Simulation summary

bare cubic TaN(100), distorted, surface Ta atom (bonded to 5 N, and to O of the adsorbate; 0.1 Å below the adsorbate-free surface's top heavy atom; Ta-N 1.96 to 2.35 Å, Ta-adsorbate O 1.94 Å) beside reacted O3 (split into 3 × O (on Ta)), coverage 0.65 per nm²
functional: PBEsol ΔSCF on r2SCAN+rVV10 geometries
remark: its lab check passed, but had no case like this; the thin slab distorts; the surface is metastable, as it has a lower form; the slab is probably too thin, so it may be 0.4 eV off; its calibration, in a metal, may not carry over; other products may be lower
Ta 4f7/2 core-level binding energy relative to EF (calibrated against one experimental peak): 24.25 eV

clean (110) surface of tungsten, reaction Hf(NMe2)4 → Hf(NMe2)3* + NMe2* (Hf(NMe2)4 = tetrakis(dimethylamido)hafnium) at a full inhibitor layer of butanethiol (bound by BuSH → C4H9* + S* + ½ H2; 2.7 per nm²), 1.48 nm² supercell, gas pressure 10 Pa
functional: transition-state theory on rev-vdW-DF2//r2SCAN+rVV10
remark: not checked against measurements; the inhibitors move aside, over an unknown barrier; with estimated vibrations
log10 of the rate constant from the adsorbed state in s⁻¹ at 250 °C: -7.0

amorphous In-Ga-Zn oxide (In:Ga:Zn = 1:4:1), Ga atom (bonded to 4 O; 3.41 Å from the defect) at an O vacancy (charge 0; the missing O was bonded to 1 In and 2 Ga; nearest metals Ga at 1.3 Å, Ga at 1.7 Å, In at 2.5 Å, Ga at 3.1 Å and Ga at 3.4 Å)
functional: HSE06 on r2SCAN geometries
remark: such values missed their lab check; a learned potential made the glass
⁷¹Ga quadrupolar coupling constant C_Q: 15.7 MHz

pristine iridium (111) substrate, Si atom (bonded to 2 H and 2 I) of intact adsorbed SiH2I2, coverage = 0.98/nm2
functional: RPBE ΔSCF on r2SCAN+rVV10 geometries
remark: not checked against measurements; at best metastable, as a reacted form is lower
Si 2p3/2 CLS (reference: Si bonded to 2 H and 2 I in SiH2I2 gas, adsorbate-free surface WF added): -1.61 eV

reaction H2* + Br* → HBr* + H* on Si-terminated hexagonal MoSi2(10-11)
functional: r2SCAN+rVV10//rev-vdW-DF2
remark: the same calculation in rev-vdW-DF2 missed its lab check; the surface itself rearranges; DFT didn't follow the whole path
barrier height from the separately adsorbed reactants: 1.29 eV

a Si dangling bond (backed by two N and one O) near the interface of Si2N2O on Si(001), 3.4 Å into the amorphous Si2N2O from interface 2, total charge +1, reaction: Si-H + H on an anion → bare Si + H2
functional: DFT (r2SCAN)
remark: one path at one site in one model; the bonds that change differ from those named; the reactants have a lower arrangement; not checked against measurements
energy of the initial state with respect to a lone neutral dangling bond, a free H2 molecule and a hole at the Si VBM: -0.29 eV

theta-alumina, interstitial tungsten (W_i) diffusion, path: the lowest for long-range travel along one line, charge +2
functional: DFT (PBEsol)
remark: a rival form or path lies close; the supercell may bias an open shell's anisotropy; not checked against measurements
strain derivative of the migration barrier for biaxial strain in the (001) plane (tensile positive): -20 meV/%
strain derivative of the migration barrier for uniaxial stress along [100] (tensile strain positive): -67 meV/%

one Mn atom on free-standing monolayer h-BN with a four-atom hole (one N and its three neighbours), where it lands, in a periodic sheet of 68 atoms
functional: r2SCAN+rVV10
HOMO energy referenced to vacuum at the atom-bearing face: -5.93 eV
LUMO energy relative to the vacuum level on the atom's side: -5.07 eV

layered hexagonal (held flat) ZnO with uncompensated vacancies on 4.17% of the O sites, Zn48O46 supercell, cell shape and volume relaxed to zero stress
functional: r2SCAN+rVV10
remark: not checked against measurements
a-axis lattice constant: 3.384 Å
c-axis length: 4.461 Å

cubic silicon (Si) (Fd-3m, no. 227), lanthanum interstitial at the 30° Shockley partial, Burgers vector 1/6⟨112⟩, line along ⟨110⟩, glide plane (111), core structure: glide set, with its core atoms paired along the line, one defect per 15.4 Å of line
functional: HSE06 on r2SCAN geometries
remark: not checked against measurements
(0/-1) transition level above the bulk valence band maximum for the defect in bulk material: 1.00 eV

monoclinic hafnium oxide (P2_1/c, no. 14), ruthenium atom occupying a hafnium lattice site, spin magnetic moments of 1 and 0 μB in charge states -3 and -4, respectively, metastable in charge state -3
functional: HISS
remark: one charge is never the lowest (negative U); a lower electronic state was found; such values missed their lab check
vertical photoionisation energy for electron release from charge state -4: 2.79 eV

gas-phase reaction SiMe3Cl + H2O → SiMe3(OH) + HCl
functional: transition-state theory on r2SCAN-D4//PBE0-D3(BJ)
remark: not checked against measurements; the barrier from the reactants' complex may be much higher
log10 of the effective first-order rate constant in s⁻¹ for 100 Pa of coreactant at 200 °C: -8.4
log10 of the effective first-order rate constant in s⁻¹ for 100 Pa of coreactant at 300 °C: -6.5
log10 of the effective first-order rate constant in s⁻¹ for 100 Pa of coreactant at 400 °C: -5.1

orthorhombic platinum silicide (PtSi) (Pnma, no. 62), unsupported (001) film with a thickness of 1.19 nm, made, 16 atomic layers, Si termination top and bottom, bulk-truncated d12(Si–Pt) = 0.66 Å
functional: DFT (r2SCAN)
density of states at the Fermi level: 0.214 states/(eV atom)

isolated Al⁰–In⁰ atom pair, spin-polarized (unrestricted), lowest state found
functional: scalar-relativistic r2SCAN
⟨S²⟩ at 1.8 Å: 2.03
⟨S²⟩ at 2 Å: 2.03
⟨S²⟩ at 2.2 Å: 2.02
⟨S²⟩ at 2.4 Å: 2.01

a free-standing (101) film of 2 cation layers cut from tetragonal (P42/nmc) Hf0.5Zr0.5O2, indexed on a 3.6 × 3.6 × 5.2 Å cell, Hf and Zr in alternate planes, in-plane lattice relaxed, with areas as cut, bare
functional: r2SCAN+rVV10
remark: not checked against measurements; the film left that phase as it relaxed, and what it became depends on the search
slab energy in excess of the bulk crystal divided by the total area of both surfaces: 1.060 J m⁻²
energy with respect to the bulk monoclinic (P21/c) phase: 840.4 meV per cation
size of the vacuum-level shift from one face to the other: 0.00 eV

β-Si3N4(0001) with 6.0 NH2 and 6.0 NH per nm², C atom (in C4H11NSi; bonded to 2 H, N and C) of the adsorbed product of the step N-SiH2(NEt2)* + H → N-SiH2(NEtCHMe)* + H2 (earlier: SiH2(NEt2)2 binds at N-H and loses NEt2 as HNEt2), coverage 0.67 per nm²
functional: HSE06 ΔSCF on r2SCAN+rVV10 geometries
remark: its lab check passed, but had no case like this; the product may have lower forms
C 1s binding energy (referenced to the vacuum level of the adsorbate-free surface, calibrated to one measured line): 290.09 eV

gaseous SnCl3(StBu)⁺, doublet, cation of: (tert-butanethiolato)trichlorotin
functional: ωB97X-D3(BJ)
ZPE: 3.476 eV

AsMe3 adsorbed on α-cristobalite SiO2(101) with 4.9 single silanols per nm², intact molecule, surface coverage 0.61 nm^-2
functional: rev-vdW-DF2//r2SCAN+rVV10
remark: the same calculation in r2SCAN+rVV10 missed its lab check
adsorption energy, defined as E(adsorbate/surface) − E(surface) − E(free adsorbate): -0.52 eV

a-InGaZnO (In:Ga:Zn = 1:2:1), O atom (bonded to 1 In, 1 Ga and 1 Zn; 2.27 Å from the defect) at an O vacancy holding one H (charge -1; as H on metal; the missing O was bonded to 2 In and 1 Ga; nearest metals Ga at 1.6 Å, In at 1.9 Å, In at 2.3 Å, In at 3.2 Å and Zn at 3.3 Å)
functional: DFT (r2SCAN)
remark: such values missed their lab check; a learned potential made the glass; metals trap two of the electrons, and in HSE06 such forms are almost never as stable as charge +1
oxygen-17 quadrupolar coupling C_Q: 5.32 MHz
η (EFG): 0.67

AlMe2Cl adsorbed on bare 4H-SiC(11-20), intact molecule, surface coverage 0.93 nm^-2
functional: RPBE-D3//r2SCAN+rVV10
remark: the same calculation in r2SCAN+rVV10 missed its lab check; counts from the monomer, though the vapour can be largely dimers
adsorption energy, defined as E(adsorbate/surface) − E(surface) − E(free adsorbate): -3.02 eV

monoclinic IGZO (InGaZnO4) (P2/m, no. 10), tin atom occupying an indium lattice site neighboring a nitrogen atom occupying an oxygen lattice site, chemically ordered cations, lowest-energy relaxed structure in each charge state
functional: DD-r2SCAN
remark: the pair may not be bound; the supercell may bias an open shell's anisotropy; not checked against measurements
lowest eigenvalue of the elastic dipole tensor in charge state +1, with the Fermi level at the VBM (positive for lattice expansion): -2.0 eV
intermediate principal component of the defect elastic dipole in charge state +1, Fermi energy at the valence-band maximum, positive for a defect that expands the host: 0.9 eV
P_max(q = +1, EF = E_VBM), largest eigenvalue of the elastic dipole tensor (positive = expansion): 7.7 eV

amorphous Si44N62H26 (a model of SiN:H at 20 at.% H concentration), reaction Si-H + CH3OH → Si-OCH3 + H2 of one molecule with one Si-H bond, at one 1.47 Å bond picked as typical, with the attacked Si bonded to H at 1.47, N at 1.69, N at 1.70 and N at 1.71 Å, and the leaving H to 1 Si, in the product
functional: r2SCAN+rVV10
remark: the glass is a bond-switching model
QTAIM charge of the attacked Si center: 3.15 e
AIM charge on the oxygen atom from the reactant molecule: -1.38 e

[Ge(C2O4)(OH)2(H2O)2] in aqueous solution, octahedral, singlet, ligand bound by 2 carboxyl O; ligand, in any protonation state: oxalate
functional: ωB97M-V/SMD//B3LYP-D4 with no outer waters
Ge partial atomic charge (IAO): 1.72 e
intrinsic atomic orbital charge on the oxalate ligand: -1.26 e
IAO group charge averaged over the hydroxide ligands: -0.48 e
mean IAO charge of the aqua ligands: 0.24 e
charge of the most positive hydrogen atom in the intrinsic atomic orbital basis: 0.456 e

V_O+2H complex in a-InGaZnO (In:Ga:Zn = 2:1:1), site-averaged
functional: HSE06 (relaxed in HSE06)
remark: a learned potential made the glass; not checked against measurements; a larger cell would probably lower r2SCAN's barrier at some sites
minimum activation barrier for one-step recombination of two metal-bound H into H2 at charge 0: 1.41 eV

gaseous MoF2(NH2), name: amidodifluoromolybdenum
functional: ωB97M-V//ωB97X-D3(BJ)
remark: the doublet is spin-contaminated, so the true gap may differ much
doublet–quartet electronic energy gap (ED − EQ): 0.53 eV

dissociation of adsorbed CH2CHC(O)CHCC into adsorbed CHCHC(O)CHCC and H on Rh(211)
functional: harmonic transition-state theory on optB88-vdW//rev-vdW-DF2
remark: the same calculation in rev-vdW-DF2 missed its lab check on barriers
log10 k_fwd (s⁻¹) at 200 °C: 8.5
log10 k_fwd (s⁻¹) at 300 °C: 9.3
log10 k_fwd (s⁻¹) at 400 °C: 9.8
log10 kb (s⁻¹ per site, unit coverages) at 300 °C: 9.3

the gas-phase dissociation ZnMe(nBu)⁺ → Zn(nBu)⁺ + CH3
functional: ωB97M-V//ωB97X-D3(BJ)
remark: not checked against measurements
D(0 K): 1.58 eV

C at the Se site of monolayer SnSe in its puckered, phosphorene-type phase (free-standing)
functional: r2SCAN+rVV10
remark: not checked against measurements
formation energy when neutral (from graphite and solid Se): 4.60 eV

an extra Sr atom in hydrogenated amorphous silicon carbonitride (SiCN:H) with 39% H, charge 0, mean over cells' lowest sites
functional: DFT (r2SCAN)
remark: not checked against measurements; the glass is a bond-switching model
E_sol vs. bulk Sr: -1.04 eV
insertion energy relative to an isolated Sr atom: -2.87 eV

Si0.5Ge0.5(100)-(2×1), with one F on each dimer atom, etch step (*Ge)2GeF2 + HF(g) → (*Ge)GeF3 + *GeH (HF breaking the Ge-Ge back bond; once the site has reacted with 1 F2), 1.22 nm² slab cell
functional: RPBE//r2SCAN+rVV10
remark: r2SCAN+rVV10 missed its lab check on barriers; one random arrangement of the alloy
Ea from the adsorbed state: 1.63 eV
ETS relative to the separated reactants: 1.58 eV
activation energy of the reverse reaction: 1.24 eV

Si4O5N2 with an amorphous structure, one CO molecule, at one cell's bottleneck, in a ring of 7 Si, 1 N and 6 O atoms, centred 2 Å from the nearest atom of the undisturbed glass, closest contact C to N 2.20 Å, at the transition state
functional: r2SCAN+rVV10
remark: a learned potential made the glass; for the intact gas, which may also react with the glass
highest harmonic frequency of the guest (host atoms fixed): 2070 cm^-1
2nd largest harmonic wavenumber of the guest species with the host immobilized: 450 cm^-1
ω_harm of the guest (3rd highest mode, fixed host): 370 cm^-1
4th highest harmonic frequency from the guest-only partial Hessian: 240 cm^-1
5th highest harmonic frequency from the guest-only partial Hessian: 160 cm^-1

pristine titanium (0001) substrate, surface Ti atom (bonded to 9 Ti; level with the surface's top heavy atom; one of 16 alike)
functional: PBEsol ΔSCF on r2SCAN+rVV10 geometries
remark: its lab check passed, but had no case like this
Ti 2p3/2 core-level binding energy relative to EF (calibrated against one experimental peak): 453.69 eV
ΔBE(Ti 2p3/2) vs. the substrate peak: -0.04 eV